Crystal, Symmetry, Theory, Theoretical bandgap energy [eV]
Hg3ZnTe4, I-42m, r2SCAN+rVV10, 0.00
olivine ScLiGeO4, -, HSE06 hybrid DFT, 6.00